{"formula": "the reaction CH3CH(CH3)OH* → CH3CH(CH2)OH* + H* on Ir(111) precovered with 7.8 Cl per nm²", "case": "1.03 nm² cell", "xc": "rev-vdW-DF2", "remark": "the layer rearranges into a higher form than its reference, and a lower one may exist; the search may have missed a lower arrangement of the layer", "carbon-hydrogen distance in the activated complex (bond being broken) [Å]": 1.55, "absolute value of the transition-state imaginary frequency, frozen slab [cm^-1]": 737, "net Bader charge of the adsorbate at the transition state [e]": 0.23, "ΔE_ZPE‡ for the forward reaction [eV]": -0.12}
{"formula": "bond-breaking step CH2C(C)CH* → CH2CC* + CH* on the Al/Cu-terminated (101) slab of θ-CuAl2", "xc": "harmonic transition-state theory on RPBE//rev-vdW-DF2", "log10(k1/s⁻¹), forward step, T = 200 °C": -1.5, "log10(k1/s⁻¹), forward step, T = 300 °C": 1.1, "log10(k1/s⁻¹), forward step, T = 400 °C": 2.9, "log₁₀(k_−1/s⁻¹), reverse step, per site with θ = 1 for each reacting adsorbate, T = 300 °C": 6.5}
{"formula": "Hf substituted for one Ta atom 0.9 Å beneath the N-terminated (10-11) surface of ε-TaN", "xc": "BEEF-vdW on rescaled rev-vdW-DF2 geometries", "remark": "the same calculation in rev-vdW-DF2 missed its lab check on pure metals", "energy to replace one tantalum atom with hafnium using the elemental solids as reservoirs [eV]": -0.95, "impurity segregation energy, E(this site) − E(same site type 3.3 Å deep) [eV]": -0.31}
{"formula": "As on Ga's site near the interface of HfO2 on GaAs(110)", "case": "1.1 Å into the GaAs from interface 2, the lower (110) face of GaAs against HfO2, at a site bonded to 3 As + 1 O", "xc": "HISS", "remark": "one site in one model; one charge is only metastable; includes a wider rearrangement of the stack; the defect moves or rebonds away from this site; not converged with the cell's size; the same calculation in HSE06 missed its lab check", "thermodynamic charge transition level ε(-2/-3) referenced to the GaAs valence band maximum [eV]": 1.63, "thermodynamic charge transition level ε(-2/-4) referenced to the GaAs valence band maximum [eV]": 1.65, "thermodynamic charge transition level ε(-3/-4) referenced to the GaAs valence band maximum [eV]": 1.67}
{"formula": "Ga-site vacancy close to the interface of SiO2 on the polar Al0.25Ga0.75N faces", "case": "1.2 Å into the Al0.25Ga0.75N from interface 2 (N-face (000-1) Al0.25Ga0.75N against SiO2), site bonded to 4 N", "xc": "HSE06", "remark": "one site in one model; the defect moves or rebonds away from this site; includes a wider rearrangement of the stack; not converged with the cell's size; this method missed its lab check", "(+3/+2) charge transition level above the a-SiO2 VBM [eV]": 1.92, "CTL (+3/+2) depth below the a-SiO2 CBM [eV]": 5.55, "thermodynamic charge transition level ε(+1/-2) referenced to the Al0.25Ga0.75N valence band maximum [eV]": 1.98, "E_CBM(Al0.25Ga0.75N) − ε(+1/-2) [eV]": 1.74, "(+1/-2) charge transition level above the a-SiO2 VBM [eV]": 2.86, "CTL (+1/-2) depth below the a-SiO2 CBM [eV]": 4.61}
{"formula": "reaction MoCp(CO)* → Mo(CO)* + (Cp)* on Mo(111)", "xc": "harmonic transition-state theory on optB88-vdW//rev-vdW-DF2", "remark": "the same calculation in rev-vdW-DF2 missed its lab check on barriers; an adsorbate's ring lies on the surface, and has nearly left its metal", "log10(k1/s⁻¹), forward step, T = 200 °C": 5.4, "log10(k1/s⁻¹), forward step, T = 300 °C": 6.7, "log10(k1/s⁻¹), forward step, T = 400 °C": 7.6}
{"formula": "amorphous In-Zn oxide (In:Zn = 1:2)", "case": "Zn atom (neighbours O at 1.87, 1.91 and 1.93 Å; nearest metal Zn at 2.79 Å; 2.8 Å from the defect) at an O vacancy (charge +2; the missing O was bonded to 4 Zn; nearest metals Zn at 2.0 Å, Zn at 2.4 Å, Zn at 2.8 Å, Zn at 2.8 Å and Zn at 3.1 Å)", "xc": "HSE06 ΔSCF on r2SCAN geometries", "remark": "not checked against measurements; a learned potential made the glass; includes a lasting rearrangement of the glass; without the cell's charged background, about 0.2 eV higher per unit of positive charge", "core-electron binding energy shift ΔCEBE of Zn 2p from the Zn mean in the defect-free film [eV]": 0.98}
{"formula": "t-zirconium(IV) oxide", "case": "Zn replacing Zr", "xc": "r2SCAN", "remark": "this charge state isn't settled", "Bader charge on Zn for defect charge state q = +3 [e]": 1.50, "Bader charge on Zn for defect charge state q = +1 [e]": 1.44}
{"formula": "cubic ruthenium monoaluminide", "sg": "Pm-3m", "case": "vacancy-assisted Bi migration, on the Al sublattice, in a pair with one Al vacancy", "xc": "PBEsol on r2SCAN geometries", "remark": "not checked against measurements; a structure wasn't relaxed in its final electronic state; an upper bound; activation energies built on it missed their lab check", "activation energy for migration in three dimensions [eV]": 3.46, "highest transition-state energy among the impurity hops, referenced to the ground-state impurity–vacancy complex [eV]": 3.03}
{"formula": "rutile germanium(IV) oxide", "case": "Co replacing Ge, charge -2, spin 3/2, about D2h symmetry, nucleus: O with 3 Ge at 1.86 to 1.90 Å, 4.38 Å from the atom with the most spin, mean of 2 alike", "xc": "r2SCAN on HSE06 geometries", "¹⁷O NQCC [MHz]": 7.38, "spin-up minus spin-down electron count in the atom's Voronoi cell [electrons]": 0.003}
{"formula": "the reaction CH3OH* → CH3O* + H* on Rh(211) precovered with 1.7 acac per nm²", "case": "1.78 nm² cell, acac: acetylacetonate", "xc": "rev-vdW-DF2", "remark": "the barrier may be too high, as the path starts above the reactants' lowest state", "oxygen-hydrogen distance in the activated complex (bond being broken) [Å]": 1.37, "absolute value of the transition-state imaginary frequency, frozen slab [cm^-1]": 1189, "net Bader charge of the adsorbate at the transition state [e]": -0.22, "ΔE_ZPE‡ for the forward reaction [eV]": -0.24}
{"formula": "zinc-blende InP", "sg": "F-43m", "case": "C on In's site, charge -1, C relaxed off the site, no free-carrier scattering, 1e20 defects/cm³", "xc": "HSE06 (partly with r2SCAN force constants) + T-matrix and Boltzmann transport", "remark": "the same calculation in r2SCAN missed its lab check on dopants that give free carriers; the defect's scattering is probably a little low; rough, as its electronic state depends on the k-points", "300 K lattice thermal conductivity with phonon MFPs boundary-limited to 20 nm [W/m-K]": 3.24, "300 K lattice thermal conductivity with phonon MFPs boundary-limited to 100 nm [W/m-K]": 6.20, "300 K lattice thermal conductivity with phonon MFPs boundary-limited to 1000 nm [W/m-K]": 11.5}
{"formula": "cubic gallium(III) antimonide", "sg": "F-43m", "case": "interstitial sodium at a (110) antiphase domain boundary, +1 charge state, referenced to its preferred site in the bulk", "xc": "HSE06 on r2SCAN geometries (VASP)", "remark": "not checked against measurements", "site energy at 1.1 Å from the fault center with 3 Ga and 1 Sb neighbors [eV]": 0.049, "site energy at 3.2 Å from the fault center with 4 Ga and 6 Sb neighbors [eV]": -0.053}
{"formula": "Mg-W co-doped wurtzite GaN with 6.25% Mg and 2.08% W on the cation sites", "case": "stress-free, single Ga44Mg3WN48 special quasirandom structure, collective polarization reversal through the hexagonal-BN-like intermediate", "xc": "PBEsol", "remark": "not checked against measurements", "ΔEsw (switching barrier) [meV per formula unit]": 392.2, "end-point energy difference of the switching path (final minus initial) at fixed dopant arrangement [meV per formula unit]": -3.0, "half the switched polarization along c [μC/cm2]": 132.0}
{"formula": "reaction Ti(CH3CH(CH3)O)4(g) + 2 Al(N(CH3)2)3(g) → TiAl(s) + AlH(N(CH3)2)2(g) + 4 CH3CHCH2(g) + 4 HCN(g) + 4 CO(g) + 23/2 H2(g)", "xc": "optB88-vdW//rev-vdW-DF2", "remark": "this method missed its lab check, putting depositions too far uphill", "reaction energy (electronic) [eV]": 23.61, "ΔrG at 200 °C, pi = 1 bar for every gas [eV]": 5.46, "ΔrG at 300 °C, pi = 1 bar for every gas [eV]": 2.37, "ΔrG at 400 °C, pi = 1 bar for every gas [eV]": -0.72}
{"formula": "gas-phase pre-insertion complex of MoOCl4 and GeH2 leading to MoO(GeH2Cl)Cl3", "case": "multiplicity: singlet", "xc": "ωB97X-D3(BJ)", "entropy difference ΔS vs. free reactants (298 K, 1 bar) [J/(mol K)]": -151.1, "length of the extra molybdenum-hydrogen bond connecting the two reaction partners [Å]": 2.06, "Mayer bond order (MBO) of the additional Mo–H bond linking the reactants": 0.32, "Hirshfeld charge of the first reactant fragment [e]": 0.07}
{"formula": "sphalerite (zinc monosulfide)", "case": "Ag interstitial", "xc": "HSE06", "remark": "a lower state may be missing; less sure for a partly filled d or f shell; a charge may not be stable; the host's gap may be too narrow; this method missed its lab check", "transition level ε(-/+) measured from the VBM [eV]": 3.27, "transition level ε(-/+) measured down from the CBM [eV]": 0.11}
{"formula": "surface reaction HCOOH(ads) → HCO(ads) + OH(ads) on CO-covered Ru(10-15) (8.9 CO per nm²)", "case": "cell cross-section 1.35 nm^2", "xc": "rev-vdW-DF2", "remark": "this method missed its lab check on clean surfaces' barriers; the barrier may be too high, as the path starts above the reactants' lowest state; the layer rearranges into a higher form than its reference, and a lower one may exist; the search may have missed a lower arrangement of the layer; any barrier to entering the layer is left out", "ETS − E(gas-phase reactant) [eV]": 0.16}
{"formula": "gaseous InCl3(thf)", "case": "name: trichloro(tetrahydrofuran)indium", "xc": "binary-encounter-Bethe (BEB) theory on G0W0 levels//ωB97X-D3(BJ)", "remark": "not checked against measurements", "electron-impact TICS at 12 eV [Å²]": 0.436, "electron-impact TICS at 15 eV [Å²]": 3.45, "electron-impact TICS at 20 eV [Å²]": 9.17, "electron-impact TICS at 30 eV [Å²]": 17.4, "electron-impact TICS at 50 eV [Å²]": 24.4, "electron-impact TICS at 70 eV [Å²]": 25.9}
{"formula": "Si-O bond cleavage of Si(OH)2-O in ring Si(OH)2O(SiH2O)2 (strained-SiO2 cluster model) by H2O with H3PO4 assistance, in aqueous solution", "case": "with 3 extra explicit water molecules and 1 M etchant, via an associative route", "xc": "ωB97M-V/SMD//B3LYP-D4", "remark": "this method missed its lab check", "relative electronic energy of the pre-reactive complex (separated reactants set to zero) [kJ/mol]": -46.7, "electronic energy of the first intermediate (adduct) relative to the separated reactants [kJ/mol]": -20.4}
{"formula": "fluorinated bixbyite In2O3(111) with 3.4 bridging F per nm²", "case": "recoil ejection of O from the surface, O atom held by 3 O-In bonds to the surface, 0.63 Å below the outermost atom, recoil direction 50° from the outward normal with random open azimuth, 1.78 nm² cell, 0 K", "xc": "r2SCAN", "mean length of its O-In bonds to the surface before the kick [Å]": 2.13, "Bader partial charge on the recoil oxygen atom before it is kicked [e]": -1.21, "average QTAIM charge of the In atoms directly bonded to it before the impulse [e]": 1.93}
{"formula": "RhSi", "sg": "Pnma", "case": "Y on Si's site, rich limits set by the pure elements or spontaneous vacancies, ignoring other compounds", "xc": "optB86b-vdW on r2SCAN geometries", "remark": "not checked against measurements", "heat of solution of bulk yttrium at the Rh-rich limit [eV]": 0.15, "heat of solution of bulk yttrium at the Si-rich limit [eV]": 1.72}
{"formula": "elemental silicon", "case": "complex of the Cr interstitial and a substitutional Au impurity, charge +1, spin 1, about C3v symmetry, nucleus: Si with 3 Si at 2.35 to 2.40 Å, 1 Au at 2.49 Å and 1 Cr at 2.72 Å, 2.72 Å from the atom with the most spin, mean of 3 alike", "xc": "HSE06", "remark": "may be spin-contaminated; the isotropic part lacks core polarization", "isotropic ²⁹Si hyperfine parameter A_iso [MHz]": 58.6, "anisotropic ²⁹Si hyperfine constant b (A∥ = a + 2b) [MHz]": 12.6}
{"formula": "amorphous Ga-Zn-O with Ga:Zn = 1:2", "case": "Zn atom (with a share of the trapped electrons; neighbours O at 1.96, 2.04 and 2.10 Å; nearest metal Ga at 2.44 Å; 3.69 Å from the defect) at interstitial H (charge -1; as a hydroxyl; nearest metals Ga at 2.4 Å, Zn at 2.5 Å, Zn at 2.5 Å, Zn at 2.7 Å and Zn at 2.7 Å)", "xc": "r2SCAN", "remark": "a learned potential made the glass; metals trap two of the electrons, and in HSE06 such forms are almost never as stable as charge +1; includes a lasting rearrangement of the glass", "additional s electron count in the atom's sphere compared with its defect-free value": 0.07}
{"formula": "boron phosphide layer on WSSe (Se bottom, W middle, S top) in AbA Ac stacking", "case": "stacking notation starts at the bottom, capitals mark anions, common in-plane lattice imposed on the layers", "xc": "r2SCAN+rVV10", "remark": "not checked against measurements", "E − E(AbA Ba) [meV per unit cell]": 27.04, "interlayer separation measured between the facing planes of atoms [Å]": 3.771, "electrostatic potential difference (vacuum above minus vacuum below) [mV]": -642.5}
{"formula": "[TiO(C2H3O2)(OH)3(H2O)]²⁻(aq) + C2H4O2(aq) ⇌ [TiO(C2H3O2)2(OH)2]²⁻(aq) + 2 H2O", "case": "ligand, in any protonation state: acetate", "xc": "ωB97M-V/SMD//B3LYP-D4 with 12 explicit outer waters", "remark": "not checked against measurements, and ωB97M-V/SMD's mean absolute error on binding constants is 2.5 log units", "decadic logarithm of Keq at 25 °C": 4.5, "standard Gibbs energy of reaction (ΔrG°) at 25 °C [kJ/mol]": -25.9}
{"formula": "lone Ni adatom at a square-microfaceted A step on Cu(111)", "xc": "RPBE", "remark": "the same calculation in r2SCAN+rVV10 missed its lab check on metal adatoms", "energy change on adsorbing a free atom at the step's foot (negative if bound) [eV]": -3.361}
{"formula": "a-Si3N4 with 4.3 NH2/nm² and 4.3 NH/nm²", "case": "etch step (*N)2(*NH)Si(NH2) + HF(g) + HF(g) → (*N)2SiF(NH2)···*NH2 + HF(g) (HF adding across the Si-N back bond (to *NH), with a second HF as the proton's relay), the Si atom with initial neighbours N 1.71 Å, N 1.71 Å, N 1.81 Å, N 1.85 Å, 1.16 nm² slab cell", "xc": "r2SCAN+rVV10", "remark": "not checked against measurements; its edge-sharing tetrahedra may be unusually reactive; one patch of a glass that a learned potential made; one site of one small amorphous model; other bonds change too; the surface is metastable, as it has a lower form", "energy of the separated products relative to the separated reactants [eV]": -2.89, "E(adsorbed products) − E(separated reactants) [eV]": -3.33, "E_des of the gaseous product [eV]": 0.43}
{"formula": "trisilylamine adsorbed on α-cristobalite SiO2(101) with 4.9 Si-CH3 per nm²", "case": "undissociated, 0.61 molecules/nm²", "xc": "r2SCAN+rVV10", "min. nonbonded d(Si···H), Si in adsorbate, H in surface [Å]": 2.96}
{"formula": "(10-14) FeCl2 surface", "case": "reaction Fe* + pyridine(g) → Fe(py)* (py = pyridine) at a top Fe atom (originally bonded to 5 Cl), 1.50 nm^2 surface supercell", "xc": "HSE06-D3(BJ)//r2SCAN+rVV10", "remark": "not checked against measurements", "energy change on ligand uptake [eV]": -1.23}
{"formula": "pristine hexagonal La2O3(0001)", "case": "Si atom (in SiH3; bonded to 3 H, and to 2 La of the surface) of reacted Si2H6 (split into SiH3 (on O) and SiH3 (on La)), coverage 0.83 × 10¹⁴ cm⁻²", "xc": "r2SCAN ΔSCF on r2SCAN+rVV10 geometries", "remark": "not checked against measurements; other products may be lower", "initial-state Si 2p3/2 CLS vs. Si with 3 H and one Si as nearest neighbors in Si2H6 vapor [eV]": -1.23}
{"formula": "pristine TiN (100) facet", "case": "I atom (in I3Si; bonded to Si) of reacted SiI4 (split into I3Si (on Ti) and I (on Ti)), coverage 0.86 × 10¹⁴ cm⁻²", "xc": "PBEsol ΔSCF on r2SCAN+rVV10 geometries", "remark": "not checked against measurements; other products may be lower; a charge-transfer final state, so the main line may lie higher", "I 3d5/2 binding energy shift relative to I bonded to Si in gas-phase SiI4 (work function of the adsorbate-free surface added) [eV]": -3.52}